DFT results

According to DFT-PBE, gamma′-Fe4C (Pm-3m) has a lattice constant a of 3.765 angstrom, a ρ of 7.322 g/cm³, an average nearest-neighbor distance ⟨dNN⟩ of 2.039 angstrom and an average distance d_avg from C to the 6 nearest atoms of 1.883 angstrom.